{"formula": "orthorhombic Al₅Ru₂Ti", "sg": "#47", "xc": "MACE-MPA-0 (machine-learned potential)", "volume [Å³/atom]": 14.5}
{"formula": "trigonal Al₃Rh₂", "sg": "#164", "xc": "LAK", "volume [Å³/atom]": 15.7}